LDA run on CdCuGeO4 (Pmc21, #26) finished: net moment = 0.14 μB/atom
PBE run on MoCo3 (Pm-3m), (111) surface, 8.2 Å film finished: net moment = 0.34 μB/atom
LAK run on zircon gadolinium orthovanadate, (110) facet, 5.1 Å film finished: net moment = 1.17 μB/atom
PW91 run on PrSi2Zn3 (P6/mmm, #191) (remark: doubtful: the run may have ended in a false, metastable or unconverged electronic or spin state) finished: net moment = 0.44 μB/atom
r²SCAN run on manganese bismuthide (P63/mmc, #194), (10-10) facet, 11.0 Å film finished: net moment = 1.85 μB/atom
PBEsol run on B2 CoFe (Pm-3m, #221), (110) facet, 4.0 Å film finished: net moment = 2.27 μB/atom
PBEsol run on elemental iron (Fm-3m, #225), (001) facet, 7.3 Å film finished: net moment = 1.54 μB/atom
PBEsol run on FeCoB (Fmmm), (110) surface, 5.4 Å film finished: net moment = 1.07 μB/atom
WC run on TiCrO4 (Cmmm) finished: net moment = 0.33 μB/atom
PBEsol run on Cu3Au-type MnNi3 finished: net moment = 1.16 μB/atom; vs observed: saturation moment per atom 1.02 μB (atomically ordered)
PBEsol run on Co3Fe2Ni2Pd (Pmmm, #47) finished: net moment = 1.46 μB/atom
PBEsol run on Mn3Ge (Pm-3m), (111) surface, 6.2 Å film finished: net moment = 1.31 μB/atom
PBE+rVV10L run on B2FeNi, slab model of the (010) surface, about 7 Å thick (on the ordered crystal's own axes), with Pd for the outermost Fe finished: net moment = 0.08 μB/atom
r²SCAN run on L12 Fe3Ni (Pm-3m) finished: net moment = 2.29 μB/atom
SCAN run on NbO4V (F222, #22) finished: net moment = 0.33 μB/atom
PBEsol run on BCo4Y (P6/mmm, #191) finished: net moment = 0.58 μB/atom; vs observed: saturation moment per atom 0.442 μB (CeCo4B type, 4.2 K)
PBEsol run on AlB2V2 (Cmmm, #65) finished: net moment = 0.15 μB/atom
RPBE run on RuIrCo (Imm2), (100) surface, 6.7 Å film finished: net moment = 0.56 μB/atom
PBEsol run on L11 CoPt, (11-20) facet, 8.0 Å film finished: net moment = 1.15 μB/atom
PBE run on EuGdO2 (R3m, #160), (11-20) facet, 3.8 Å film finished: net moment = 3.60 μB/atom
PBEsol run on L12 Fe3Pt (Pm-3m, #221), (111) facet, 8.5 Å film finished: net moment = 2.14 μB/atom
PBE run on diiron trioxide (R-3c, #167), (0001) facet, 8.9 Å film finished: net moment = 1.17 μB/atom
LDA run on O1-cobalt(IV) oxide (P-3m1, #164), two-dimensional crystal, 1 layer finished: net moment = 0.32 μB/atom
PBE run on chromium(II) telluride (Fm-3m, #225), (001) facet, 8.6 Å film finished: net moment = 2.00 μB/atom
PBE run on Mn3CuC (R-3m) finished: net moment = 1.38 μB/atom
PBEsol run on Fe4STe3 (Fmm2) finished: net moment = 0.88 μB/atom
PBEsol run on CoCuAl2, (110) film, about 10 Å thick finished: net moment = 0.09 μB/atom
rev-vdW-DF2 run on Pt2V, slab model of the (001) surface, about 13 Å thick, with Ni for the outermost Pt finished: net moment = 0.08 μB/atom
PBE run on FeAl (Pm-3m), (110) surface, 10.1 Å film finished: net moment = 0.60 μB/atom
PBE run on monoclinic Cr3Se4 finished: net moment = 1.43 μB/atom
PBE run on L12 Ni3Pt, (111) facet, 4.2 Å film finished: net moment = 0.65 μB/atom
PBE run on CoFe2Ni (Pmmm, #47), (110) facet, 6.2 Å film finished: net moment = 1.99 μB/atom